crystal  symmetry  theory  crystallographic density D<sub>x</sub> [g cm⁻³]  energy relative to competing phases [meV atom⁻¹]  E<sub>coh</sub> [eV/atom]
B2AsP  Pna21  r2SCAN+rVV10  4.21  20  5.09